Relaxed structures from a DFT study of NbI5 adsorbed on Si-terminated NbSi2(10-12) precovered with 5.2 I per nm²

They can include metastable forms and reference structures, such as a clean host or a free molecule. Learned potentials proposed many of the starting structures, and made any amorphous part.

A slab (I13Nb28Si60, net moment 0.7 μB), relaxed in rev-vdW-DF2 with the first 45 atoms held:
101
Lattice="14.3393 0 0 -4.658 10.7008 0 0 0 30" pbc="T T F"
Si 10.837 1.617 6
Si 6.56 2.243 6.037
Si -0.275 5.184 6
Si 9.787 5.81 6.037
Si 2.952 8.751 6
Si -1.325 9.377 6.037
Si 13.782 0.504 6.487
Si 2.67 4.071 6.487
Si 5.897 7.638 6.487
Nb 8.364 0.541 6.881
Si 4.105 1.081 6.863
Nb 11.592 4.108 6.881
Si 7.332 4.648 6.863
Nb 0.479 7.674 6.881
Si 10.559 8.215 6.863
Nb 0.284 2.986 7.313
Nb 3.511 6.553 7.313
Nb 6.738 10.12 7.313
Nb 1.702 0.082 7.744
Nb 4.929 3.648 7.744
Nb 8.156 7.215 7.744
Si 9.119 3.031 7.763
Si -1.993 6.598 7.763
Si 1.234 10.165 7.763
Si 12.238 1.901 8.138
Si 1.126 5.468 8.138
Si 4.353 9.035 8.138
Si 6.803 2.023 8.588
Si 2.526 2.649 8.626
Si 10.03 5.59 8.588
Si 5.753 6.216 8.626
Si -1.082 9.157 8.588
Si 8.981 9.783 8.626
Si 9.748 0.911 9.076
Si -1.364 4.478 9.076
Si 1.863 8.045 9.076
Nb 4.331 0.947 9.47
Si 0.071 1.487 9.451
Nb 7.558 4.514 9.47
Si 3.298 5.054 9.451
Nb 10.785 8.081 9.47
Si 6.525 8.621 9.451
Nb 10.589 3.393 9.901
Nb -0.523 6.96 9.901
Nb 2.704 10.526 9.901
Nb 12.011 0.5 10.284
Si 5.093 3.433 10.325
Nb 0.9 4.07 10.288
Si 8.32 6.999 10.326
Nb 4.127 7.636 10.285
Si -2.792 10.566 10.325
Si 8.223 2.296 10.704
Si 11.451 5.862 10.707
Si 0.337 9.433 10.701
Si 12.833 3.061 11.145
Si 1.728 6.638 11.147
Si 4.954 10.204 11.148
Si 2.686 2.411 11.238
Si 5.915 5.979 11.24
Si 9.142 9.544 11.242
Si 5.732 1.311 11.747
Si 8.958 4.875 11.751
Si -2.155 8.446 11.751
Nb 0.274 1.383 11.997
Nb 3.502 4.954 11.995
Nb 6.729 8.52 11.993
Si 10.478 1.859 12.183
Si -0.633 5.434 12.173
Si 2.589 8.991 12.176
Nb 3.349 0.207 12.436
Nb 6.576 3.773 12.438
Nb 9.805 7.337 12.439
Nb 8.003 0.812 12.838
Nb 0.121 7.955 12.832
Si 12.268 0.342 12.907
Si 1.173 3.942 12.914
Nb 11.228 4.388 12.855
Si 4.388 7.494 12.908
Si 4.215 2.754 13.106
Si 7.442 6.323 13.111
Si -3.674 9.887 13.117
Si 8.907 3.108 13.518
Si -2.196 6.69 13.522
Si 1.026 10.254 13.513
Si -1.093 2.938 13.665
Si 2.126 6.475 13.735
Si 5.331 10.008 13.732
I 3.158 1.52 15.113
I 6.387 5.087 15.114
I 9.617 8.619 15.116
I -0.938 7.657 15.544
I 6.932 0.453 15.561
I 10.154 4 15.57
I -0.758 1.823 16.142
I 2.518 5.795 16.163
I 5.761 9.357 16.16
I -1.643 4.928 18.383
I 2.118 2.386 18.737
Nb -0.503 2.624 19.041
I 12.423 0.397 19.371
I -0.396 3.174 21.65

A slab (I13Nb28Si60, net moment 0.7 μB), relaxed in rev-vdW-DF2 with the first 45 atoms held:
101
Lattice="14.3393 0 0 -4.658 10.7008 0 0 0 30" pbc="T T F"
Si 10.837 1.617 6
Si 6.56 2.243 6.037
Si -0.275 5.184 6
Si 9.787 5.81 6.037
Si 2.952 8.751 6
Si -1.325 9.377 6.037
Si 13.782 0.504 6.487
Si 2.67 4.071 6.487
Si 5.897 7.638 6.487
Nb 8.364 0.541 6.881
Si 4.105 1.081 6.863
Nb 11.592 4.108 6.881
Si 7.332 4.648 6.863
Nb 0.479 7.674 6.881
Si 10.559 8.215 6.863
Nb 0.284 2.986 7.313
Nb 3.511 6.553 7.313
Nb 6.738 10.12 7.313
Nb 1.702 0.082 7.744
Nb 4.929 3.648 7.744
Nb 8.156 7.215 7.744
Si 9.119 3.031 7.763
Si -1.993 6.598 7.763
Si 1.234 10.165 7.763
Si 12.238 1.901 8.138
Si 1.126 5.468 8.138
Si 4.353 9.035 8.138
Si 6.803 2.023 8.588
Si 2.526 2.649 8.626
Si 10.03 5.59 8.588
Si 5.753 6.216 8.626
Si -1.082 9.157 8.588
Si 8.981 9.783 8.626
Si 9.748 0.911 9.076
Si -1.364 4.478 9.076
Si 1.863 8.045 9.076
Nb 4.331 0.947 9.47
Si 0.071 1.487 9.451
Nb 7.558 4.514 9.47
Si 3.298 5.054 9.451
Nb 10.785 8.081 9.47
Si 6.525 8.621 9.451
Nb 10.589 3.393 9.901
Nb -0.523 6.96 9.901
Nb 2.704 10.526 9.901
Nb 12.011 0.5 10.284
Si 5.093 3.433 10.325
Nb 0.9 4.07 10.288
Si 8.32 6.999 10.325
Nb 4.127 7.636 10.285
Si -2.792 10.566 10.325
Si 8.223 2.296 10.704
Si 11.451 5.862 10.707
Si 0.337 9.433 10.701
Si 12.833 3.061 11.145
Si 1.728 6.638 11.147
Si 4.954 10.205 11.148
Si 2.686 2.411 11.238
Si 5.915 5.979 11.24
Si 9.141 9.544 11.242
Si 5.732 1.311 11.747
Si 8.958 4.875 11.751
Si -2.155 8.447 11.75
Nb 0.274 1.383 11.997
Nb 3.502 4.954 11.995
Nb 6.729 8.52 11.993
Si 10.479 1.859 12.183
Si -0.633 5.433 12.174
Si 2.589 8.991 12.176
Nb 3.349 0.208 12.436
Nb 6.576 3.773 12.438
Nb 9.805 7.337 12.439
Nb 8.003 0.813 12.838
Nb 0.121 7.955 12.832
Si 12.268 0.341 12.907
Si 1.172 3.941 12.915
Nb 11.228 4.388 12.855
Si 4.387 7.494 12.908
Si 4.215 2.754 13.106
Si 7.442 6.323 13.111
Si -3.674 9.887 13.117
Si 8.908 3.108 13.518
Si -2.196 6.691 13.522
Si 1.026 10.254 13.513
Si -1.096 2.935 13.665
Si 2.125 6.475 13.735
Si 5.33 10.007 13.732
I 3.156 1.521 15.112
I 6.387 5.086 15.114
I 9.614 8.619 15.116
I -0.94 7.662 15.542
I 6.931 0.454 15.561
I 10.155 3.999 15.571
I -0.761 1.82 16.142
I 2.515 5.792 16.163
I 5.759 9.353 16.159
I -1.628 4.936 18.374
I 2.108 2.353 18.744
Nb -0.512 2.623 19.041
I 12.384 0.419 19.375
I -0.4 3.183 21.648

A slab (I13Nb28Si60), relaxed in rev-vdW-DF2 with the first 45 atoms held:
101
Lattice="14.3393 0 0 -4.658 10.7008 0 0 0 30" pbc="T T F"
Si 10.837 1.617 6
Si 6.56 2.243 6.037
Si -0.275 5.184 6
Si 9.787 5.81 6.037
Si 2.952 8.751 6
Si -1.325 9.377 6.037
Si 13.782 0.504 6.487
Si 2.67 4.071 6.487
Si 5.897 7.638 6.487
Nb 8.364 0.541 6.881
Si 4.105 1.081 6.863
Nb 11.592 4.108 6.881
Si 7.332 4.648 6.863
Nb 0.479 7.674 6.881
Si 10.559 8.215 6.863
Nb 0.284 2.986 7.313
Nb 3.511 6.553 7.313
Nb 6.738 10.12 7.313
Nb 1.702 0.082 7.744
Nb 4.929 3.648 7.744
Nb 8.156 7.215 7.744
Si 9.119 3.031 7.763
Si -1.993 6.598 7.763
Si 1.234 10.165 7.763
Si 12.238 1.901 8.138
Si 1.126 5.468 8.138
Si 4.353 9.035 8.138
Si 6.803 2.023 8.588
Si 2.526 2.649 8.626
Si 10.03 5.59 8.588
Si 5.753 6.216 8.626
Si -1.082 9.157 8.588
Si 8.981 9.783 8.626
Si 9.748 0.911 9.076
Si -1.364 4.478 9.076
Si 1.863 8.045 9.076
Nb 4.331 0.947 9.47
Si 0.071 1.487 9.451
Nb 7.558 4.514 9.47
Si 3.298 5.054 9.451
Nb 10.785 8.081 9.47
Si 6.525 8.621 9.451
Nb 10.589 3.393 9.901
Nb -0.523 6.96 9.901
Nb 2.704 10.526 9.901
Nb 12.003 0.507 10.329
Si 5.075 3.432 10.313
Nb 0.896 4.089 10.298
Si 8.338 7.019 10.316
Nb 4.111 7.634 10.278
Si -2.794 10.569 10.315
Si 8.225 2.279 10.706
Si 11.484 5.873 10.706
Si 0.348 9.408 10.705
Si 9.146 9.54 11.128
Si 12.832 3.058 11.193
Si 5.874 5.968 11.186
Si 1.725 6.633 11.155
Si 4.955 10.205 11.164
Si 2.663 2.422 11.291
Si 5.744 1.367 11.694
Si 9.019 4.861 11.673
Si -2.103 8.42 11.735
Nb 0.262 1.378 12.001
Nb 3.51 4.936 12.002
Nb 6.753 8.529 12.085
Si 10.455 1.899 12.199
Si -0.678 5.488 12.214
Si 2.598 9.004 12.232
Nb 3.368 0.185 12.382
Nb 6.579 3.789 12.369
Nb 9.821 7.348 12.415
Nb 11.246 4.449 12.849
Nb 7.978 0.862 12.92
Si 1.14 3.95 12.917
Si 4.355 7.36 12.893
Nb 0.16 8.002 12.877
Si 12.161 0.38 12.994
Si 7.451 6.218 12.961
Si -3.707 9.848 13.014
Si 4.235 2.679 13.257
Si 8.889 3.195 13.492
Si 1.023 10.374 13.535
Si -1.027 2.944 13.735
Si 1.998 6.303 13.734
Si -2.161 6.789 13.742
Si 4.985 9.687 13.711
I 8.412 8.49 14.696
I 6.41 5.12 15.015
Nb 13.764 0.657 15.062
I -2.387 10.577 15.118
I 10.069 4.289 15.455
I 7.736 1.233 15.713
I 0.749 9.006 15.664
I 4.222 2.554 15.838
I 4.9 8.632 16.077
I 0.252 3.081 16.223
I 2.47 5.89 16.207
I 11.38 1.016 16.275
I -2.136 6.875 16.321
I 9.699 10.161 17.689

A slab (I13Nb28Si60, net moment 0.7 μB), relaxed in rev-vdW-DF2 with the first 45 atoms held:
101
Lattice="14.3393 0 0 -4.658 10.7008 0 0 0 30" pbc="T T F"
Si 10.837 1.617 6
Si 6.56 2.243 6.037
Si -0.275 5.184 6
Si 9.787 5.81 6.037
Si 2.952 8.751 6
Si -1.325 9.377 6.037
Si 13.782 0.504 6.487
Si 2.67 4.071 6.487
Si 5.897 7.638 6.487
Nb 8.364 0.541 6.881
Si 4.105 1.081 6.863
Nb 11.592 4.108 6.881
Si 7.332 4.648 6.863
Nb 0.479 7.674 6.881
Si 10.559 8.215 6.863
Nb 0.284 2.986 7.313
Nb 3.511 6.553 7.313
Nb 6.738 10.12 7.313
Nb 1.702 0.082 7.744
Nb 4.929 3.648 7.744
Nb 8.156 7.215 7.744
Si 9.119 3.031 7.763
Si -1.993 6.598 7.763
Si 1.234 10.165 7.763
Si 12.238 1.901 8.138
Si 1.126 5.468 8.138
Si 4.353 9.035 8.138
Si 6.803 2.023 8.588
Si 2.526 2.649 8.626
Si 10.03 5.59 8.588
Si 5.753 6.216 8.626
Si -1.082 9.157 8.588
Si 8.981 9.783 8.626
Si 9.748 0.911 9.076
Si -1.364 4.478 9.076
Si 1.863 8.045 9.076
Nb 4.331 0.947 9.47
Si 0.071 1.487 9.451
Nb 7.558 4.514 9.47
Si 3.298 5.054 9.451
Nb 10.785 8.081 9.47
Si 6.525 8.621 9.451
Nb 10.589 3.393 9.901
Nb -0.523 6.96 9.901
Nb 2.704 10.526 9.901
Nb 12.011 0.5 10.284
Si 5.093 3.433 10.325
Nb 0.9 4.07 10.288
Si 8.32 6.999 10.326
Nb 4.127 7.636 10.285
Si -2.792 10.566 10.325
Si 8.223 2.296 10.704
Si 11.451 5.862 10.707
Si 0.337 9.433 10.701
Si 12.833 3.061 11.145
Si 1.728 6.638 11.147
Si 4.953 10.204 11.148
Si 2.686 2.411 11.238
Si 5.915 5.979 11.24
Si 9.141 9.544 11.242
Si 5.732 1.311 11.747
Si 8.958 4.875 11.751
Si -2.155 8.446 11.751
Nb 0.274 1.383 11.997
Nb 3.502 4.954 11.995
Nb 6.729 8.52 11.993
Si 10.478 1.859 12.183
Si -0.633 5.434 12.173
Si 2.589 8.991 12.176
Nb 3.349 0.207 12.436
Nb 6.576 3.773 12.438
Nb 9.805 7.337 12.439
Nb 8.003 0.812 12.838
Nb 0.121 7.955 12.832
Si 12.268 0.342 12.907
Si 1.173 3.943 12.915
Nb 11.228 4.388 12.855
Si 4.388 7.495 12.908
Si 4.215 2.754 13.106
Si 7.442 6.323 13.111
Si -3.674 9.887 13.117
Si 8.907 3.108 13.518
Si -2.196 6.689 13.522
Si 1.026 10.253 13.513
Si -1.091 2.941 13.665
Si 2.128 6.478 13.735
Si 5.332 10.01 13.733
I 3.158 1.52 15.113
I 6.387 5.087 15.114
I 9.618 8.618 15.116
I -0.938 7.654 15.544
I 6.932 0.453 15.561
I 10.155 3.999 15.57
I -0.756 1.821 16.14
I 2.52 5.8 16.163
I 5.763 9.359 16.16
I -1.648 4.911 18.388
I 2.133 2.411 18.733
Nb -0.489 2.614 19.04
I 12.48 0.359 19.367
I -0.394 3.161 21.651

A slab (I13Nb28Si60), relaxed in rev-vdW-DF2 with the first 45 atoms held:
101
Lattice="14.3393 0 0 -4.658 10.7008 0 0 0 30" pbc="T T F"
Si 10.837 1.617 6
Si 6.56 2.243 6.037
Si -0.275 5.184 6
Si 9.787 5.81 6.037
Si 2.952 8.751 6
Si -1.325 9.377 6.037
Si 13.782 0.504 6.487
Si 2.67 4.071 6.487
Si 5.897 7.638 6.487
Nb 8.364 0.541 6.881
Si 4.105 1.081 6.863
Nb 11.592 4.108 6.881
Si 7.332 4.648 6.863
Nb 0.479 7.674 6.881
Si 10.559 8.215 6.863
Nb 0.284 2.986 7.313
Nb 3.511 6.553 7.313
Nb 6.738 10.12 7.313
Nb 1.702 0.082 7.744
Nb 4.929 3.648 7.744
Nb 8.156 7.215 7.744
Si 9.119 3.031 7.763
Si -1.993 6.598 7.763
Si 1.234 10.165 7.763
Si 12.238 1.901 8.138
Si 1.126 5.468 8.138
Si 4.353 9.035 8.138
Si 6.803 2.023 8.588
Si 2.526 2.649 8.626
Si 10.03 5.59 8.588
Si 5.753 6.216 8.626
Si -1.082 9.157 8.588
Si 8.981 9.783 8.626
Si 9.748 0.911 9.076
Si -1.364 4.478 9.076
Si 1.863 8.045 9.076
Nb 4.331 0.947 9.47
Si 0.071 1.487 9.451
Nb 7.558 4.514 9.47
Si 3.298 5.054 9.451
Nb 10.785 8.081 9.47
Si 6.525 8.621 9.451
Nb 10.589 3.393 9.901
Nb -0.523 6.96 9.901
Nb 2.704 10.526 9.901
Nb 12.004 0.505 10.334
Si 5.078 3.411 10.32
Nb 0.896 4.084 10.301
Si 8.335 7.025 10.299
Nb 4.115 7.641 10.28
Si -2.784 10.589 10.325
Si 8.216 2.272 10.693
Si 11.475 5.846 10.708
Si 0.36 9.435 10.705
Si 9.169 9.57 11.129
Si 4.956 10.201 11.147
Si 12.824 3.056 11.212
Si 5.858 5.963 11.187
Si 1.726 6.628 11.15
Si 2.682 2.419 11.297
Si 9.028 4.89 11.663
Si -2.099 8.452 11.667
Si 5.725 1.313 11.774
Nb 0.273 1.381 12.003
Nb 3.51 4.943 12.008
Nb 6.767 8.543 12.081
Si 10.443 1.879 12.191
Si -0.667 5.441 12.172
Si 2.558 9.014 12.249
Nb 6.607 3.784 12.342
Nb 3.391 0.177 12.425
Nb 9.8 7.382 12.389
Nb 0.115 7.959 12.829
Nb 7.984 0.863 12.854
Si 1.178 3.98 12.94
Nb 11.231 4.418 12.943
Si 7.473 6.232 12.917
Si 4.366 7.41 12.883
Si 12.156 0.395 13.022
Si -3.683 9.866 13.05
Si 4.263 2.71 13.265
Si 8.942 3.198 13.53
Si -2.268 6.777 13.483
Si -0.966 2.955 13.73
Si 2.105 6.484 13.74
Si 5.008 9.732 13.703
Si 1.055 10.262 13.76
I 8.426 8.54 14.676
I 6.663 5.173 15.038
I 2.352 0.095 15.115
Nb 13.845 0.705 15.055
I -0.983 7.464 15.506
I 8.152 1.799 15.575
I 4.25 2.798 15.826
I 10.859 4.633 15.752
I 5.052 8.899 16.138
I 0.388 3.193 16.173
I 2.525 6.186 16.224
I 11.593 1.187 16.413
I 1.219 10.047 16.355
I 9.85 10.069 17.625

A slab (I13Nb28Si60, net moment 0.3 μB), relaxed in rev-vdW-DF2 with the first 45 atoms held:
101
Lattice="14.3393 0 0 -4.658 10.7008 0 0 0 30" pbc="T T F"
Si 10.837 1.617 6
Si 6.56 2.243 6.037
Si -0.275 5.184 6
Si 9.787 5.81 6.037
Si 2.952 8.751 6
Si -1.325 9.377 6.037
Si 13.782 0.504 6.487
Si 2.67 4.071 6.487
Si 5.897 7.638 6.487
Nb 8.364 0.541 6.881
Si 4.105 1.081 6.863
Nb 11.592 4.108 6.881
Si 7.332 4.648 6.863
Nb 0.479 7.674 6.881
Si 10.559 8.215 6.863
Nb 0.284 2.986 7.313
Nb 3.511 6.553 7.313
Nb 6.738 10.12 7.313
Nb 1.702 0.082 7.744
Nb 4.929 3.648 7.744
Nb 8.156 7.215 7.744
Si 9.119 3.031 7.763
Si -1.993 6.598 7.763
Si 1.234 10.165 7.763
Si 12.238 1.901 8.138
Si 1.126 5.468 8.138
Si 4.353 9.035 8.138
Si 6.803 2.023 8.588
Si 2.526 2.649 8.626
Si 10.03 5.59 8.588
Si 5.753 6.216 8.626
Si -1.082 9.157 8.588
Si 8.981 9.783 8.626
Si 9.748 0.911 9.076
Si -1.364 4.478 9.076
Si 1.863 8.045 9.076
Nb 4.331 0.947 9.47
Si 0.071 1.487 9.451
Nb 7.558 4.514 9.47
Si 3.298 5.054 9.451
Nb 10.785 8.081 9.47
Si 6.525 8.621 9.451
Nb 10.589 3.393 9.901
Nb -0.523 6.96 9.901
Nb 2.704 10.526 9.901
Nb 12.009 0.497 10.287
Si 5.094 3.432 10.323
Nb 0.902 4.07 10.287
Si 8.324 7.001 10.325
Nb 4.125 7.634 10.284
Si -2.787 10.565 10.324
Si 8.221 2.297 10.704
Si 11.452 5.862 10.707
Si 0.339 9.432 10.705
Si 12.834 3.06 11.127
Si 4.952 10.201 11.146
Si 2.69 2.412 11.242
Si 5.915 5.978 11.239
Si 1.725 6.636 11.151
Si 9.147 9.55 11.244
Si 8.955 4.881 11.744
Si 5.732 1.313 11.752
Si -2.149 8.447 11.75
Nb 0.28 1.386 11.995
Nb 3.505 4.955 11.991
Nb 6.731 8.522 11.994
Si 10.477 1.861 12.177
Si -0.625 5.426 12.188
Si 2.591 8.988 12.179
Nb 3.355 0.207 12.438
Nb 6.578 3.774 12.435
Nb 9.804 7.345 12.442
Nb 8.004 0.813 12.84
Nb 0.122 7.951 12.841
Si 12.242 0.316 12.92
Si 1.173 3.915 12.911
Nb 11.215 4.395 12.857
Si 4.383 7.473 12.902
Si 4.217 2.757 13.115
Si 7.441 6.324 13.113
Si -3.659 9.891 13.116
Si 8.909 3.11 13.519
Si -2.198 6.694 13.52
Si 1.031 10.251 13.52
Si -1.222 2.816 13.562
Si 2.107 6.438 13.737
Si 5.273 9.945 13.723
I 3.191 1.516 15.121
I 6.393 5.081 15.114
I 9.614 8.662 15.12
I 6.943 0.456 15.566
I 10.162 4.016 15.577
I -0.956 7.61 15.565
I 5.721 9.26 16.127
I 2.537 5.793 16.167
I -0.458 2.445 16.516
I 1.831 0.063 18.306
Nb 13.615 0.946 18.813
I 11.01 1.693 18.867
I 8.243 9.094 19.192
I -0.06 2.197 21.027
